Calculated properties

| Formula | Functional | Remark | Change in work function at 1/4 ML [eV] |
|---|---|---|---|
| O-covered Th(111) under a strain of -3% | BEEF-vdW (VASP, free layers: 2, k points: 12, layers: 4, spin orbit: False) | may be unconverged | 0.05 |
| O-covered Tb(0001) | r2SCAN (VASP, four layers) | unreliable for Cr and the heavier lanthanides; may be unconverged | 0.23 |
| oxygen on -4%-strained Co_ML/Rh(111) | r2SCAN (our DFT code, free layers: 2, k points: 12, layers: 6) | may be unconverged | 0.42 |